Simulation summary

bare TiN (100) substrate, surface Ti atom (bonded to 5 N, and to C of the adsorbate; 0.1 Å below the adsorbate-free surface's top heavy atom) beside intact adsorbed AlEt3, coverage 0.86 per nm² / r2SCAN ΔSCF on r2SCAN+rVV10 geometries (remark: its lab check passed, but had no case like this) / Ti 2p3/2 chemical shift referenced to the substrate's own Ti 2p3/2 line: 0.05 eV / initial-state Ti 2p3/2 chemical shift referenced to the substrate signal: 0.12 eV / Ti 2p3/2 XPS shift due to final-state effects, measured from the substrate's own peak: -0.07 eV
clean (001)-oriented C54 TiSi2 surface, surface Ti atom (bonded to 8 Si, and to F of the adsorbate; 0.1 Å above the adsorbate-free surface's top heavy atom) beside intact adsorbed WF6, coverage 0.64 per nm² / RPBE ΔSCF on r2SCAN+rVV10 geometries (remark: its lab check passed, but had no case like this; the thin slab distorts; the surface is metastable, as it has a lower form; at best metastable, as a reacted form is lower) / Ti 2p3/2 chemical shift referenced to the substrate's own Ti 2p3/2 line: 0.86 eV
fluorinated anatase TiO2(001), with 4.7 terminal F per nm², surface Ti atom (bonded to F and 4 O; 1.4 Å below the surface's top heavy atom; one of 6 alike) / HSE06 ΔSCF on r2SCAN+rVV10 geometries (remark: its lab check passed, but had no case like this; the real surface's full reconstruction is left out; less sure for a transition metal in a compound) / Ti 2p3/2 chemical shift referenced to the substrate's own Ti 2p3/2 line: -0.10 eV